Simulation summary

| Formula | Case | Functional | Remark | Result |
|---|---|---|---|---|
| dissociation step Mo(NH₃)Cl₂(ad) → MoCl₂(ad) + NH₃(ad) on β-Mo₂N(001) with mixed Mo/N termination | - | RPBE//rev-vdW-DF2 | - | activation energy from the adsorbed reactant 0.84 eV |
| reaction Mo(Cp)* → Mo* + (Cp)* on Si-terminated hexagonal MoSi2(10-11) | - | RPBE//rev-vdW-DF2 | only an estimate, as no saddle converged | activation energy from the adsorbed reactant 2.64 eV |
| reaction Ti(N(CH3)2)2(NH2)* → Ti(N(CH3)2)2(NH)* + H* on N/Ti-terminated TiN(100) | - | r²SCAN+rVV10//rev-vdW-DF2 | the same calculation in rev-vdW-DF2 missed its lab check | activation energy from the adsorbed reactant 0.95 eV |
| the reaction cyclo[CH(SiI3)CHCHCHCH]* → (Cp)* + SiI3* on Si-terminated NbSi2(10-12) | - | rev-vdW-DF2 | this method missed its lab check | activation energy from the adsorbed reactant 0.78 eV; E_TS relative to the gas-phase reactant -0.80 eV |
| reaction Al(CH3CH(CH2)CH3)I2* → AlI2* + CH3CH(CH2)CH3* on Al-terminated θ-CuAl2(001) | - | r²SCAN+rVV10//rev-vdW-DF2 | the same calculation in rev-vdW-DF2 missed its lab check | activation energy from the adsorbed reactant 0.71 eV; E_TS relative to the gas-phase reactant -1.36 eV |
| cyclo[CH(CH₃)CH₂CH₂CH₂CH₂]* + * → cyclo[C(CH₃)CH₂CH₂CH₂CH₂]* + H* over Ir(211) | - | rev-vdW-DF2 | this method missed its lab check | activation energy from the adsorbed reactant 0.33 eV; E_TS relative to the gas-phase reactant -0.53 eV |
| SiH₃Cl* → SiH₂Cl* + H* on Si-precovered Ni/Si-terminated NiSi(111) (2.6 Si/nm²) | 1.16 nm² cell | RPBE//rev-vdW-DF2 | the reactant is unbound in this method, so this means little | activation energy from the adsorbed reactant 0.50 eV |
| the reaction Ru(chd)(CO)3* → Ru(chd)(CO)2* + CO* on Ru/Si-terminated CsCl-type RuSi(110) precovered with 12.9 Si per nm² | 1.7 nm² cell, chd: 1,3-cyclohexadiene | RPBE//rev-vdW-DF2 | the reactant is unbound in this method, so this means little | activation energy from the adsorbed reactant 1.55 eV |
| the reaction Ir(CH2CHCH2)2* → Ir(CH2CHCH2)(CH2CHCH)* + H* on Si-terminated IrSi(011) (axes b < a < c) | - | r²SCAN+rVV10//rev-vdW-DF2 | the same calculation in rev-vdW-DF2 missed its lab check | activation energy from the adsorbed reactant 0.94 eV |
| the reaction Al(CH3)2Cl* → Al(CH3)2* + Cl* on Rh(211) | - | RPBE//rev-vdW-DF2 | it probably has a faster way to split | activation energy from the adsorbed reactant 0.05 eV; E_TS relative to the gas-phase reactant -1.33 eV |
| reaction Ru(cymene)(chd)* → Ru(cyclo[C(C(CH3)2)CHCHC(CH3)CHCH])(chd)* + H* on Ru(10-11) | chd: 1,3-cyclohexadiene, cymene: p-cymene | optB88-vdW//rev-vdW-DF2 | the same calculation in rev-vdW-DF2 missed its lab check | activation energy from the adsorbed reactant 0.40 eV; E_TS relative to the gas-phase reactant -1.54 eV |
| elementary step Ta(C₂H₄)I₄* + * → TaI₄* + C₂H₄* on Al-terminated Al₃Ta(110) | - | optB88-vdW//rev-vdW-DF2 | the same calculation in rev-vdW-DF2 missed its lab check | activation energy from the adsorbed reactant 0.26 eV |
| the reaction cyclo[CCCH2CCCHCHCH]* → CH2CCCHCHCHCC* on Al/Ir-terminated IrAl(110) | - | rev-vdW-DF2 | this method missed its lab check; the barrier may be too low, as DFT didn't follow the whole path | activation energy from the adsorbed reactant 1.10 eV |
| reaction Al(Cp)* → Al* + (Cp)* on Al/Rh-terminated RhAl(110) | - | optB88-vdW//rev-vdW-DF2 | the same calculation in rev-vdW-DF2 missed its lab check; DFT didn't follow the whole path | activation energy from the adsorbed reactant 1.04 eV; E_TS relative to the gas-phase reactant -2.00 eV |
| SiF₂CH₃* → CH₃* + SiF₂* on TiSi₂(021) (C49, Si-term., a < c < b) | - | rev-vdW-DF2 | this method missed its lab check | activation energy from the adsorbed reactant 1.19 eV |
| the reaction CCHCHCHCHCC* → CCCHCHCHCC* + H* on Mo(110) | - | r²SCAN+rVV10//rev-vdW-DF2 | the same calculation in rev-vdW-DF2 missed its lab check | activation energy from the adsorbed reactant 0.97 eV |
| the reaction Ta((CH3)3CN)(N(CH3)2)(NH3)* → Ta((CH3)3CN)(NH3)* + N(CH3)2* on N-terminated ε-TaN(10-11) | - | RPBE//rev-vdW-DF2 | - | activation energy from the adsorbed reactant 0.68 eV |
| reaction SiHI* → SiI* + H* on Si-terminated ZrSi2(021) (axes c < a < b) | - | optB88-vdW//rev-vdW-DF2 | the same calculation in rev-vdW-DF2 missed its lab check | activation energy from the adsorbed reactant 0.32 eV |
| decomposition of adsorbed Al(iPr-amd)Cl₂ to adsorbed AlCl₂ and adsorbed N,N'-diisopropylacetamidinate on the CoAl(110) surface terminated by both aluminum and cobalt | iPr-amd: N,N'-diisopropylacetamidinate | r²SCAN+rVV10//rev-vdW-DF2 | the same calculation in rev-vdW-DF2 missed its lab check; the program warned about an electronic state; the slab's lower magnetic state isn't used | activation energy from the adsorbed reactant 0.19 eV |
| reaction HCl* → Cl* + H* on Si-terminated TiSi(210) (axes b < c < a) | - | optB88-vdW//rev-vdW-DF2 | the same calculation in rev-vdW-DF2 missed its lab check; the saddle is mainly another motion than the bond's breaking | activation energy from the adsorbed reactant 0.01 eV; E_TS relative to the gas-phase reactant -0.48 eV |
| elementary step SiClOH* + * → OH* + SiCl* on Si-terminated Mo₃Si(110) | - | r²SCAN+rVV10//rev-vdW-DF2 | the same calculation in rev-vdW-DF2 missed its lab check | activation energy from the adsorbed reactant 0.46 eV |
| the reaction CH3N(CH)NH* → CH3N(CH)N* + H* on Pt(111) | - | r²SCAN+rVV10//rev-vdW-DF2 | the same calculation in rev-vdW-DF2 missed its lab check | activation energy from the adsorbed reactant 0.97 eV |
| *C₂H₅ → *C₂H₄ + *H on Al₃Ti(110) (Al-terminated) | - | RPBE//rev-vdW-DF2 | - | activation energy from the adsorbed reactant 1.48 eV |
| the reaction SiClI* → SiCl* + I* on Ni-terminated δ-Ni2Si(100) (axes b < a < c) | - | r²SCAN+rVV10//rev-vdW-DF2 | the same calculation in rev-vdW-DF2 missed its lab check; an adsorbate has partly split; the saddle has no imaginary mode on a rigid slab | activation energy from the adsorbed reactant 0.53 eV |